When a sheet of MnPt3O8 is calculated with r²SCAN+rVV10, the calculated largest eigenvalue gap in the neighborhood of the Fermi level is 1.658 eV and the calculated HOMO-LUMO gap is 1.658 eV.

When a Cl substitutional on I in Ba4N2HI (R-3m) (substitution level 1/4) is calculated with DD-r²SCANH, the calculated largest eigenvalue gap in the neighborhood of the Fermi level is 2.374 eV and the calculated HOMO-LUMO gap is 2.374 eV.

We ran HISS on a P substitutional on O (5-fold site) in barium metaplumbate (Imma) (substitution level 1/18) and found that its calculated largest eigenvalue gap in the neighborhood of the Fermi level is 0.694 eV, its calculated HOMO-LUMO gap is 0.694 eV, its cell spin magnetic moment is 1 μB and its largest on-site spin moment is 0.579 μB.

When the neutral O vacancy (site 5 of 5) in a sheet of B2S2O9 (supercell size: 52 atoms) is calculated with DFT-HSE06, the calculated largest eigenvalue gap in the neighborhood of the Fermi level is 7.747 eV and the calculated HOMO-LUMO gap is 7.747 eV.

We ran DFT-HSE06 on a neutral F interstitial in Zn3GeTe2F6 (C2) (36-atom cell) and found that its calculated largest eigenvalue gap in the neighborhood of the Fermi level is 1.838 eV, its calculated HOMO-LUMO gap is 1.838 eV, its cell spin magnetic moment is 1 μB and its largest on-site spin moment is 0.482 μB.

We ran GW (G₀W₀@r²SCAN) on AlZn2CuS4 (I-42m) and found that its calculated largest eigenvalue gap in the neighborhood of the Fermi level is 2.752 eV and its calculated HOMO-LUMO gap is 2.752 eV.

We ran DFT-HSE06 on a neutral Pt antisite on the S site (next to 3 Mn) in PtMn3S8 (R-3m) (supercell size: 24 atoms) and found that its calculated largest eigenvalue gap in the neighborhood of the Fermi level is 0.521 eV, its calculated HOMO-LUMO gap is 0.521 eV, its cell spin magnetic moment is 18 μB and its largest on-site spin moment is 3.577 μB.

We ran GW (G₀W₀@r²SCAN) on P substituting for O (site 2 of 8) in Hf3ZrO8 (Pm) (1 in 16) (remark: doubtful) and found that its calculated largest eigenvalue gap in the neighborhood of the Fermi level is 1.492 eV.

We ran mTASK on a Sn substitutional on Al (site 1 of 2) in AlScN2 (P3m1) (substitution level 1/8) (remark: doubtful: the moment doesn't fit the electron count, so bands are partly filled on this k-mesh) and found that its calculated largest eigenvalue gap in the neighborhood of the Fermi level is 3.750 eV and its calculated HOMO-LUMO gap is 0.000 eV.

When a Tl substitutional on In in InPS3Se (P1) (Tl doping level: 16.7%) is calculated with RS-DDH, the calculated largest eigenvalue gap in the neighborhood of the Fermi level is 2.870 eV and the calculated HOMO-LUMO gap is 2.870 eV.

We ran GW (G₀W₀@r²SCAN) on a Sb substitutional on Zr in zircon-type ZrSiO4 (substitution level 1/8) and found that its calculated largest eigenvalue gap in the neighborhood of the Fermi level is 2.510 eV and its calculated HOMO-LUMO gap is 1.859 eV. Experimentally, undoped ZrSiO4 (body-centred tetragonal, I41/amd) has a band gap of 6.5 eV (approximate).

We ran DFT-HSE06 on Zn8Cd4Be12Te23Br (P3m1) (remark: doubtful) and found that its calculated largest eigenvalue gap in the neighborhood of the Fermi level is 1.177 eV and its largest on-site spin moment is 0.023 μB.

We ran DFT-HSE06 on CuAuK4As2 (C2/m) and found that its calculated largest eigenvalue gap in the neighborhood of the Fermi level is 1.699 eV and its calculated HOMO-LUMO gap is 1.699 eV.

We ran DFT-HSE06 on Mo3S5Se (P3m1) and found that its calculated largest eigenvalue gap in the neighborhood of the Fermi level is 1.026 eV and its calculated HOMO-LUMO gap is 1.026 eV.

We ran DFT-HSE06 on an In substitutional on Tl in TlKSe2 (I4/mcm) (substitution level 1/8) and found that its calculated largest eigenvalue gap in the neighborhood of the Fermi level is 1.982 eV and its calculated HOMO-LUMO gap is 1.982 eV.

We ran SCAN0 on ZnCd5S5Te (P3m1) and found that its calculated largest eigenvalue gap in the neighborhood of the Fermi level is 1.434 eV and its calculated HOMO-LUMO gap is 1.434 eV.